| Compound | Space group | Case | Theory | Remark | Result | measured |
|---|---|---|---|---|---|---|
| tetragonal Al5Ni3PtIr | P4mm | - | SevenNet-l3i5 (machine-learned potential) | without LO-TO splitting | top zone-centre optical mode 392 cm-1 | - |
| orthorhombic Al6Co5Mn | Cmmm | - | DFT-PBEsol | - | V/N 11.4 Å³/atom | - |
| monoclinic ZnMg3Cd4S2Te6 | Cm | shear strain of +3% between the [010] and [100] directions | DFT (r2SCAN) | - | hole effective mass mh* harmonically averaged over directions 0.377 m0; energy difference ΔE with respect to the unstrained lattice 1.124 meV/atom; shear stress component 0.387 GPa | - |
| rhombohedral Ge7S6Te | R-3m | - | DFT (r2SCAN) | - | ΔHf -0.11 eV per atom | - |
| CO2 | P42/mnm | at 8 GPa | MVS | - | onset energy of strong light absorption (abs. coeff. 10/μm) 8.701 eV; reflectance at 589 nm 5.871 %; index of refraction at 589 nm 1.639; extinction coefficient at 589 nm 0.000; index of refraction at 193 nm 1.849; extinction coefficient at 193 nm 0.000 | CO2 (cubic) at ambient pressure: refractive index 1.4 (at 589 nm, solid CO2) |
| cubic BiHfSrNaO6 | F-43m | - | DD-PBE0 | - | calculated Eg^dir 3.710 eV | - |
| cubic SnHf3 | Pm-3m | - | DFT (r2SCAN) | - | index of refraction at 589 nm 2.300; extinction coefficient at 193 nm 2.581 | - |
| tetragonal Ti3HfN2 | P4mm | - | PET-OMat-S (machine-learned potential) | - | ΔHf -1.24 eV per atom | - |
| orthorhombic CdZn2CuLa3Si2 | Amm2 | - | DFT (r2SCAN) | - | ΔHf -0.51 eV per atom | - |
| CoTeBr | P21/m | - | hybrid DFT (HSE06) | - | calculated Eg^dir 1.616 eV | - |
| rhombohedral AgMoCl6 | R-3 | ε = +2% along [1-100], all other strain components zero | PBEsol+DMFT | - | largest long-lived d-shell local moment in the paramagnetic state 0.936 μB; largest instantaneous d-shell magnetic moment 1.876 μB; quasiparticle mass renormalisation 1.656 | - |
| tetragonal PbCu2Hf2SiAs2 | P-4m2 | - | DFT-PBEsol | - | DOS within ~0.2 eV of EF 0.133 states/eV per atom; GH 67.58 GPa; Young's modulus (Voigt–Reuss–Hill average) 172.0 GPa; elastic stiffness c11 219.2 GPa; elastic stiffness c12 88.59 GPa; elastic stiffness c13 86.39 GPa | - |